Calculated properties

Formula & Case & Method & Remark & Initial-state Si 2p binding-energy shift caused by the defect (one atom 4.1 Å from the defect's centre, the higher in value of 2 sorts there) [eV] & Initial-state Si 2p binding-energy shift caused by the defect (one atom 4.3 Å from the defect's centre) [eV] & Initial-state Si 2p binding-energy shift caused by the defect (one atom 4.4 Å from the defect's centre, the lower in value of 2 sorts there) [eV] & Initial-state Si 2p binding-energy shift caused by the defect (one atom 4.4 Å from the defect's centre, the higher in value of 2 sorts there) [eV] & Initial-state O 1s binding-energy shift caused by the defect (one atom 4.4 Å from the defect's centre) [eV] \\
\hline
SiO$_{2}$/Si(001) structure after nitridation & Si dangling bond (backed by three Si, a model of the Pb1 centre) with added F (charge 0; at the interface; nearest its centre are F at 0.8 Å, Si at 0.8 Å and Si at 2.7 Å) in a stack & PBEsol on HSE06 geometries & atoms' shifts narrowly missed their lab check; one small model of the interface & 0.01 & 0.05 & -0.06 & 0.04 & -0.05 \\